Simulation summary

[DFT-r2SCAN] Li2Ba3Si2 (Pbcm): occupation n_5p per Ba atom = 6.0, occupied Ba 5p band center relative to the valence band maximum = -13.94 eV, occupation n_3p per Si atom = 4.3, occupied Si 3p band center relative to the valence band maximum = -0.95 eV
[r2SCAN+rVV10] Cs8AuBr3 (R-3m): occupation n_5p per Cs atom = 6.0, occupied Cs 5p band centre relative to EF = -11.05 eV, occupation n_5d per Au atom = 10, occupied Au 5d band centre relative to EF = -4.42 eV, occupation n_4p per Br atom = 5.8, occupied Br 4p band centre relative to EF = -4.98 eV
[DFT-r2SCAN] MnPd3Zn2 (P4/mmm, no. 123): occupation n_3d per Mn atom = 5.4, occupied Mn 3d band centre relative to EF = -3.67 eV, occupation n_4d per Pd atom = 9.5, occupied Pd 4d band centre relative to EF = -3.53 eV, occupation n_3d per Zn atom = 10, occupied Zn 3d band centre relative to EF = -7.64 eV
[DFT-r2SCAN] La2NiCu3Sb4 (P-4m2, no. 115): occupation n_5d per La atom = 2.2, occupied La 5d band centre relative to EF = -2.94 eV, occupation n_4f per La atom = 0.2, occupied La 4f band centre relative to EF = -1.67 eV, occupation n_3d per Ni atom = 9.0, occupied Ni 3d band centre relative to EF = -1.60 eV
[DFT-r2SCAN] Y7Au2Te2 (Imm2, no. 44): occupation n_5p per Te atom = 4.5, occupied Te 5p band centre relative to EF = -4.27 eV
[DFT-r2SCAN] ordered Hf0.5Zr0.5C (R-3m, no. 166): occupation n_5d per Hf atom = 2.7, occupation n_4d per Zr atom = 2.7, occupation n_2p per C atom = 3.3, occupied C 2p band centre relative to EF = -2.70 eV
[DFT-r2SCAN] Y2Ni2Ir2P3 (I-4m2, no. 119): occupation n_4d per Y atom = 2.3, occupied Y 4d band centre relative to EF = -3.42 eV, occupation n_3d per Ni atom = 8.9, occupied Ni 3d band centre relative to EF = -2.30 eV, occupation n_5d per Ir atom = 7.8, occupied Ir 5d band centre relative to EF = -3.70 eV
[DFT-r2SCAN] Cu2NiPSe4 (P1, no. 1): occupation n_3d per Cu atom = 9.7, occupied Cu 3d band centre relative to EF = -2.67 eV, occupation n_3d per Ni atom = 8.8, occupied Ni 3d band centre relative to EF = -2.13 eV, occupation n_3p per P atom = 3.0, occupation n_4p per Se atom = 4.6
[DFT-r2SCAN] ordered GeSe0.75S0.25 (Pmn21, no. 31): occupation n_4s per Ge atom = 1.9, occupied Ge 4s band center relative to the valence band maximum = -7.05 eV, occupation n_4p per Ge atom = 1.9, occupation n_4p per Se atom = 4.3, occupied Se 4p band center relative to the valence band maximum = -3.39 eV, occupation n_3p per S atom = 4.5
[DFT-r2SCAN] BaPdZnGe2 (I-4m2, no. 119): occupation n_5p per Ba atom = 6.0, occupied Ba 5p band centre relative to EF = -13.23 eV, occupation n_4d per Pd atom = 9.4, occupied Pd 4d band centre relative to EF = -3.03 eV, occupation n_3d per Zn atom = 10, occupied Zn 3d band centre relative to EF = -7.46 eV
[DFT-r2SCAN] Y6Ru5Ga (Immm, no. 71): occupation n_4d per Y atom = 2.0, occupied Y 4d band centre relative to EF = -1.88 eV, occupation n_4d per Ru atom = 7.5, occupied Ru 4d band centre relative to EF = -1.54 eV, occupation n_4s per Ga atom = 1.2, occupied Ga 4s band centre relative to EF = -6.46 eV
[DFT-r2SCAN] La3PdPt3 (Imm2, no. 44): occupation n_5d per La atom = 2.0, occupied La 5d band centre relative to EF = -2.78 eV, occupation n_4f per La atom = 0.2, occupied La 4f band centre relative to EF = -2.43 eV, occupation n_4d per Pd atom = 9.3, occupied Pd 4d band centre relative to EF = -2.97 eV
[r2SCAN+rVV10] C16H20CuN4O6 (P-1, no. 2): occupation n_2p per C atom = 2.7, occupied C 2p band center relative to the valence band maximum = -5.38 eV, occupation n_2p per O atom = 4.8, occupied O 2p band center relative to the valence band maximum = -3.86 eV
[r2SCAN+rVV10] Dy2CdTe4 (Fd-3m): occupation n_5d per Dy atom = 1.9, occupation n_4d per Cd atom = 10, occupied Cd 4d band center relative to the valence band maximum = -8.58 eV, occupation n_5s per Te atom = 1.7, occupied Te 5s band center relative to the valence band maximum = -10.60 eV, occupation n_5p per Te atom = 4.7
[DFT-r2SCAN] Zr3Fe7Co2 (R-3m, no. 166): occupation n_4d per Zr atom = 3.2, occupied Zr 4d band centre relative to EF = -2.45 eV, occupation n_3d per Fe atom = 6.7, occupied Fe 3d band centre relative to EF = -2.68 eV, occupation n_3d per Co atom = 7.8, occupied Co 3d band centre relative to EF = -2.67 eV
[r2SCAN+rVV10] InSbSe3 (Cmc21, no. 36): occupation n_5s per In atom = 1.1, occupied In 5s band center relative to the valence band maximum = -6.20 eV, occupation n_5p per In atom = 1.6, occupation n_5s per Sb atom = 1.9, occupied Sb 5s band center relative to the valence band maximum = -8.54 eV, occupation n_5p per Sb atom = 2.5
[DFT-r2SCAN] TmNiSn (Pnma, no. 62): occupation n_5d per Tm atom = 2.2, occupied Tm 5d band centre relative to EF = -2.50 eV, occupation n_3d per Ni atom = 8.9, occupied Ni 3d band centre relative to EF = -1.78 eV, occupation n_5s per Sn atom = 1.3, occupied Sn 5s band centre relative to EF = -8.00 eV
[r2SCAN+rVV10] Ba4AsPBr2 (P2/m, no. 10): occupation n_3p per P atom = 5.0, occupied P 3p band center relative to the valence band maximum = -0.39 eV, occupation n_4p per Br atom = 5.8, occupied Br 4p band center relative to the valence band maximum = -4.19 eV
[DFT-r2SCAN] Rb6IF12 (R-3, no. 148): occupation n_4p per Rb atom = 6.0, occupied Rb 4p band center relative to the valence band maximum = -7.34 eV, occupation n_5p per I atom = 1.7, occupied I 5p band center relative to the valence band maximum = -7.05 eV, occupation n_2p per F atom = 5.6, occupied F 2p band center relative to the valence band maximum = -2.04 eV
[DFT-r2SCAN] LaPt3As (P4/nmm, no. 129): occupation n_4s per As atom = 1.5, occupied As 4s band centre relative to EF = -12.58 eV, occupation n_4p per As atom = 3.5, occupied As 4p band centre relative to EF = -5.06 eV
[r2SCAN+rVV10] C13H24OS2 (P21): occupation n_2p per C atom = 3.0, occupied C 2p band center relative to the valence band maximum = -4.65 eV, occupation n_1s per H atom = 0.7, occupied H 1s band center relative to the valence band maximum = -4.80 eV, occupation n_2p per O atom = 4.8, occupied O 2p band center relative to the valence band maximum = -2.68 eV
[DFT-r2SCAN] BaCu2CoSe4 (Ama2, no. 40): occupation n_5p per Ba atom = 6.0, occupied Ba 5p band centre relative to EF = -12.88 eV, occupation n_3d per Cu atom = 9.6, occupied Cu 3d band centre relative to EF = -2.57 eV, occupation n_3d per Co atom = 7.5, occupied Co 3d band centre relative to EF = -2.50 eV
[DFT-r2SCAN] BaAgGe2 (Cmcm): occupation n_5p per Ba atom = 6.0, occupied Ba 5p band centre relative to EF = -13.48 eV, occupation n_4d per Ag atom = 9.7, occupied Ag 4d band centre relative to EF = -5.14 eV, occupation n_4s per Ge atom = 1.6, occupied Ge 4s band centre relative to EF = -8.16 eV
[DFT-r2SCAN] CaNi2P4 (Fddd, no. 70): occupation n_3d per Ni atom = 8.9, occupied Ni 3d band centre relative to EF = -2.57 eV, occupation n_3p per P atom = 3.7, occupied P 3p band centre relative to EF = -4.88 eV